DFT results

[r2SCAN on r2SCAN+rVV10 geometries] amorphous hydrogenated silicon carbonitride (a-SiCN:H) containing 21 at.% hydrogen (Si46N32C26H28 model), one HCl molecule (remark: not checked against measurements; the glass is a bond-switching model; for the intact gas, which may also react with the glass; in some cells counted from a lower form of the glass): insertion energy at the most favorable site (from the gas phase, negative when bound, median across 5 cells) = -0.27 eV
[DD-RSH-CAM] zinc blende BP, Ge-for-B substitution (Ge_B) (remark: this charge state isn't settled): nearest-neighbour Ge–P distance, charge state 0 = 2.20 Å, Ge displacement from the ideal lattice site, charge state 0 = 0.01 Å
[DD-r2SCAN] α-Al2O3 (space group R-3c), Mn on Al's site, in its lowest form at each charge (remark: the supercell may bias an open shell's anisotropy; not checked against measurements): min eig(Pij), elastic dipole tensor, q = +1, EF − E_VBM = 0 (positive for expansion) = -0.8 eV, intermediate principal value of the elastic dipole tensor (positive = expansive) for charge state +1, Fermi level at the VBM = -0.8 eV, maximum eigenvalue of the elastic dipole tensor Pij for q = +1 and EF = E_VBM (positive = expansive) = 7.5 eV
[RPBE//rev-vdW-DF2] loss of one H atom from adsorbed CH3CN to the Co(0001) surface, leaving CH2CN* and H*: intrinsic activation energy of the surface step, from the adsorbed reactant = 1.07 eV, energy of the activated complex relative to the reactant in the gas phase = 0.36 eV
[DD-PBE0 on HSE06 geometries] m-HfO2, Ti-vacancy pair (Ti_Hf–v_O), charge -1, spin 1/2, on the O site with 3 Hf at a mean 2.08 Å, about C1 symmetry, nucleus: O with 3 Hf at 2.10 to 2.22 Å and 1 Ti at 2.19 Å, 2.19 Å from the atom with the most spin: a_iso(¹⁷O) = 3.00 MHz, anisotropic ¹⁷O hyperfine coupling constant b (A∥ = a + 2b) = 1.79 MHz, oxygen-17 quadrupole coupling constant (QCC) = 0.90 MHz, Voronoi spin population of the atom = 0.015 electrons
[RPBE on rescaled rev-vdW-DF2 geometries] H/NiAl(110) (Al–Ni-terminated surface), hydrogen coverage of 1.4 nm⁻², most stable position (remark: the same calculation in rev-vdW-DF2 missed its lab check on pure metals): ΔE_H = E(H*) − E(*) − ½ E(H2, gas) = -0.21 eV
[PBEsol ΔSCF on r2SCAN+rVV10 geometries] clean TiN(100) surface, C atom (bonded to 3 H and N; one of 3 alike) of intact adsorbed NMe3, surface concentration Γ = 0.86 nm⁻² (remark: not checked against measurements; the hole is probably overscreened in this small cell): core-level C 1s binding-energy shift (relative to C bonded to 3 H and N in gaseous NMe3, after adding the adsorbate-free surface's work function) = -1.50 eV
[PBE0-D3(BJ)/SMD//B3LYP-D4] Si-O bond breaking by H2PO4⁻ in the water-solvated Si(OSiH3)2(CH3)-OSiH3 cluster model of a low-permittivity organosilicate, plus 3 explicit H2O, etchant conc. 1 M, proceeding associatively (remark: this method missed its lab check): free energy of the pre-reaction complex with respect to the isolated reactants at 25 °C = 24.6 kJ/mol, ΔG‡(TS1) vs. separated reactants (Si–O formation, 25 °C) = 68.8 kJ/mol, ΔG of the adduct intermediate with respect to the separate reactants at 25 °C = 59.6 kJ/mol, ΔG_TS2 (Si-O breaking + H transfer, T = 25 °C, relative to the free reactants) = 74.7 kJ/mol, ΔG of the product complex vs. separated reactants (25 °C) = 17.9 kJ/mol
[r²SCAN] Ga-doped Si (Fd-3m, 3.9×10²⁰ cm⁻³, 0.781 at.% substitutional Ga), neutral dopants in a periodic supercell, undoped r2SCAN lattice parameters, without SOC (remark: not checked against measurements): free holes per dopant = 1
[RPBE on r2SCAN+rVV10 geometries] one Ir atom on free-standing pristine monolayer 1H-WSe2, at 4% biaxial tension (remark: not checked against measurements; a trap on the path costs more to leave): energy barrier for passing through the monolayer from the landing site = 0.01 eV
[rev-vdW-DF2//r2SCAN+rVV10] F2(ads) on dehydrated amorphous SiO2, 1.4 free OH per 100 Å², strained Si exposed, coverage 0.69 per nm², reacted: split into 2 × F (on Si), 1 F-F bond opened (remark: the same calculation in r2SCAN+rVV10 missed its lab check; one small patch, and a learned potential made the glass; the surface is metastable, as it has a lower form; other products may be lower): reactive adsorption energy from the gas (negative if exothermic) = -5.85 eV
[r²SCAN] amorphous In-Zn oxide (In:Zn = 5:1), In atom (bonded to 6 O; 3.87 Å from the defect) at an O vacancy (charge 0; the missing O was bonded to 3 In and 1 Zn; nearest metals In at 1.8 Å, Zn at 2.4 Å, In at 2.6 Å, In at 2.7 Å and In at 3.0 Å) (remark: such values missed their lab check, which had only other elements; a learned potential made the glass; it may ionize in a larger cell): ¹¹⁵In NMR quadrupolar coupling parameter C_Q = 229 MHz, electric field gradient asymmetry parameter = 0.47
[r²SCAN] CoSi (space group P213), free-standing 0.66 nm thick (100) film, 12 atomic layers, both faces Co/Si-terminated and cut 0.87 Å above the next Co/Si layer, with 5.2 F atoms/nm² adsorbed in an ordered layer on the top face, 300 K, current along the more conductive in-plane <100> axis, by projection on atomic spheres (remark: magnetic here, unlike the bulk, perhaps spuriously; functionals differ widely on its moments): proportion of the total ballistic conductance G_bal in atomic plane 6 from the top (a plane of silicon) = 1.0 %, proportion of the total ballistic conductance G_bal in atomic plane 7 from the top (a plane of silicon) = 1.1 %, proportion of the total ballistic conductance G_bal in atomic plane 8 from the top (a plane of cobalt) = 10.4 %, proportion of the total ballistic conductance G_bal in atomic plane 9 from the top (a plane of cobalt) = 19.0 %, proportion of the total ballistic conductance G_bal in atomic plane 10 from the top (a plane of silicon) = 3.3 %, proportion of the total ballistic conductance G_bal in atomic plane 11 from the top (a plane of silicon) = 2.2 %
[r²SCAN] substitutionally Hg-doped Σ5 (210)[001] symmetric tilt GB in fcc Al, 0.18 nm² of GB area per Hg atom, stretched perpendicular to the GB plane at 0 K, in-plane lattice parameters fixed, bicrystal of 32 sites, 4.0 Å minimum width, GBs 15 Å apart, strain measured from the undoped bicrystal length, tension taken as positive: normal traction at 0% strain = -3.3 GPa, normal traction at 3% strain = 0.5 GPa, normal traction at 6% strain = 3.3 GPa, normal traction at 9% strain = 5.4 GPa, normal traction at 10.5% strain = 6.2 GPa, normal traction at 11.25% strain = 6.6 GPa
[PBE0-D3(BJ)] gas-phase reaction Al(OEt)3 → Al(OEt)2 + OEt: initial-state Al-O bond length for the ligand that is lost = 1.682 Å, Σ(Wiberg-Mayer bond orders) to the leaving ligand = 0.79, relaxed force constant (1/compliance constant) of the scissile bond = 405 N/m, q_Bader(leaving ligand) in the reactant = -0.84 e, bond snapping energy (electronic, unrelaxed fragments) = 471 kJ/mol
[RPBE on rescaled r2SCAN geometries] IrAl (space group Pm-3m, cubic), freestanding 1.91 nm (110) film, number of atomic layers N = 9 (remark: this method missed its lab check on elements' work functions): workfunction ϕ = 4.91 eV
[r2SCAN+rVV10] polar orthorhombic (Pca21) ZrO2 with Ce on 6.25% of the cation sites, in-plane cell vectors of the polar phase's (001) plane scaled by -3% biaxial strain, own orientation of lowest energy, one special quasi-random Zr30Ce2O64 cell: effective CN of Ce = 6.6, mean bond length of cerium atoms = 2.253 Å, effective CN of Zr = 6.7, mean bond length of zirconium atoms = 2.140 Å, effective CN of O = 3.4, mean bond length of oxygen atoms = 2.143 Å
[ωB97M-V//PBE0-D3(BJ)] gas-phase reaction Sc(iBu)3 → Sc(iBu)2 + iBu (remark: not checked against measurements): bond strength as the dissociation enthalpy at T = 298 K = 297.5 kJ/mol, Gibbs energy change on reaction at 298 K and 1 bar = 238 kJ/mol, Gibbs energy change on reaction at 500 K and 1 bar = 195 kJ/mol, Gibbs energy change on reaction at 700 K and 1 bar = 153 kJ/mol
[r2SCAN+rVV10] wurtzite-type Zn0.67Mg0.33O containing In at 8.33% of cation sites and charge-balancing cation vacancies at 4.17% of cation sites, zero pressure, one Zn26Mg16In4O48 SQS: mean qB(Zn) = 1.28 e, mean qB(Mg) = 1.74 e, mean qB(In) = 1.86 e, mean qB(O) = -1.43 e
[r2SCAN+rVV10] a-TiO2 (4.1 OH/nm²), HfCl4 adsorbed on a full inhibitor layer of acetylacetone (enol) (bound by Hacac + OH* → C5H7O2* + H2O; 2.0 per nm²), less one molecule per cell,, supercell area of 1.46 nm² (remark: not checked against measurements; a better pose may have been missed; one patch of a glass that a learned potential made): molecular adsorption energy (negative if bound) = -1.69 eV
[r2SCAN-D4/SMD//B3LYP-D4] aqueous Si-Si cleavage reaction between HF and the Si(SiH3)F2-SiH3 cluster model of silicon, plus 4 explicit H2O, etchant conc. 1 M, proceeding associatively (remark: this method missed its lab check): overall free-energy barrier ΔG‡ (25 °C, largest climb from the reactants or any earlier minimum) = 60.0 kJ/mol, log₁₀(k_TST/s⁻¹) per bond (25 °C, [etchant] = 1 M) = 2.3
[transition-state theory with Eckart tunneling on ωB97M-V//ωB97X-D3(BJ)] ligand redistribution WCl5(g) + Si2H6(g) → WHCl4(g) + SiH3SiH2Cl(g) (remark: not checked against measurements; strong spin-orbit coupling is left out): log10 per-collision reaction probability (HPL, 100 °C) = -12.5, log10 per-collision reaction probability (HPL, 200 °C) = -10.9, log10 per-collision reaction probability (HPL, 300 °C) = -9.9, log10 per-collision reaction probability (HPL, 400 °C) = -9.2
[ωB97M-V//ωB97X-D3(BJ)] gas-phase dissociative electron attachment e⁻ + SiCl2(NHtBu) → SiCl(NHtBu)⁻ + Cl (remark: not checked against measurements): thermochemical threshold at 0 K = 2.48 eV
[RPBE] Mo vacancy on Al/Mo-terminated A15 Mo3Al(211), most stable termination, unreconstructed (remark: the same calculation in r2SCAN missed its lab check on pure metals' adatoms; a lower path may exist; this ideal face wouldn't be stable in equilibrium): Em∥, migration barrier in the [01-1] direction = 2.97 eV, activation energy for diffusion along [01-1] (formation + migration), stoichiometric crystal at 300 °C = 3.28 eV
[r2SCAN-D4//ωB97X-D3(BJ)] gaseous Ti(OMe)4, name: tetramethoxotitanium (remark: not checked against measurements): IE_v = 8.82 eV, adiabatic IP = 8.56 eV, EA (adiabatic) = 0.04 eV, vertical detachment energy of the anion = 0.73 eV
[RPBE//r2SCAN+rVV10] initially bare Ag(100), after adsorbing 18.1 Br per nm², removal of one surface atom as AgBr(g), 1.33 nm² cell (remark: not checked against measurements; a rebuilt layer, which a real surface needn't reach; an upper bound): E_rem, lowest value among the sites found, any ligands sourced from the surface = 0.92 eV
[PBE0-D3(BJ)//ωB97X-D3(BJ)] gas-phase ion-pair formation e⁻ + ZnCl(StBu) → ZnCl⁻ + StBu⁺ (rearranged) + e⁻ (remark: not checked against measurements): thermochemical threshold at 0 K = 7.56 eV
[harmonic transition-state theory on r2SCAN+rVV10//rev-vdW-DF2] PH* → H* + P* on Mo(110) (remark: the same calculation in rev-vdW-DF2 missed its lab check on barriers): log10(k1/s⁻¹), forward step, T = 200 °C = 11.3, log10(k1/s⁻¹), forward step, T = 300 °C = 11.6, log10(k1/s⁻¹), forward step, T = 400 °C = 11.8, log10 of the reverse rate coefficient in s⁻¹ per surface site at 300 °C, for unit coverages of the reacting species = 4.4
[LAK + Boltzmann transport with a constant relaxation time] La2BiN (space group P4/nmm, tetragonal), geometry optimized at the r²SCAN level (remark: the same calculation in r2SCAN missed its lab check on Hall coefficients for a constant mean free path; without dispersion, so weakly bound layers or chains may lie too far apart; its Fermi surface is small, so slight doping could change this greatly; it has a gap, or nearly one, in some functional, so may be no metal): low-field ordinary Hall constant at 295 K for a field applied along the a direction (positive if hole-like) = 135 ×10⁻¹⁰ m³/C, normal Hall coefficient at 295 K in a weak magnetic field parallel to c (negative for n-type conduction) = -1620 ×10⁻¹⁰ m³/C, 295 K ordinary Hall coeff. (low field, avg. over directions, − for electrons, + for holes) = -450 ×10⁻¹⁰ m³/C
[r2SCAN on r2SCAN+rVV10 geometries] non-crystalline SiBCN with 8 atom % H (represented by Si28B24N54C8H10), reaction Si-C + HF → Si-F + H-C of one molecule with one Si-C bond, for one representative 1.96 Å Si–C bond, attacked Si coordinated by 3 N and 1 C, leaving C by 1 B and 3 Si, at 80°, 108° and 134° to the breaking bond (remark: the same calculation in r2SCAN+rVV10 missed its lab check on reaction energies; the glass is a bond-switching model; other bonds change too; this glass's gap and easiest reactions may be those of defects; the molecule splits at another bond first): energy of the product minus that of the free molecule plus the empty glass = -0.47 eV
[ωB97M-V//ωB97X-D3(BJ)] the gas-phase dissociative ionization e⁻ + SiH(OMe) → Si(OMe) + H⁺ + 2 e⁻ (remark: not checked against measurements): thermochemical threshold at 0 K = 16.67 eV
[RPBE ΔSCF on r2SCAN+rVV10 geometries] bare NiSi(010), in the setting Pnma, whose b is the shortest axis, C atom (in CH3; bonded to 3 H, and to Si of the surface) of reacted AlMe2(OiPr) (split into C4H10AlO (on Ni and Si) and CH3 (on Si)), coverage 0.44 per nm² (remark: its lab check passed, but had no case like this; the thin slab distorts; the surface is metastable, as it has a lower form; other products may be lower): Fermi-referenced C 1s XPS binding energy calibrated to a single measured peak = 283.64 eV